First-principles data

At the r2SCAN meta-GGA level, a defect pair of a hydrogen interstitial defect and a substitutional sodium impurity at the zinc site in zincite (ZnO) (net charge 0 e) (remark: such values missed their lab check, which had only other elements) shows an initial-state Zn 2p binding-energy shift from the perfect crystal (one atom 2.3 Å from the defect's centre, the lower in value of 2 sorts there) of 0.47 eV, an initial-state Zn 2p binding-energy shift from the perfect crystal (mean over 2 atoms 2.3 Å from the defect's centre, the higher in value of 2 sorts there) of 0.56 eV, an initial-state Zn 2p binding-energy shift from the perfect crystal (mean over 3 atoms 4.0 Å from the defect's centre) of 0.17 eV and an initial-state Zn 2p binding-energy shift from the perfect crystal (one atom 4.8 Å from the defect's centre) of -0.23 eV.